Simulation summary

## monolayer HfSe2 on a polar monolayer of α-In2Se3-type Al2Se3, 1×1 on 1×1 cells, the polar layer strained to fit
r2SCAN+rVV10 results
remark: not checked against measurements
absolute vacuum-level offset across a lone α-In₂Se₃-type Al₂Se₃ layer on this lattice: 1.948 V